[OFR2] hafnium ruthenium carbide (Hf2Ru6C) [Fm-3m, cubic] (remark: doubtful: it includes the strain energy of another functional's geometry): formation energy = -0.4 eV per atom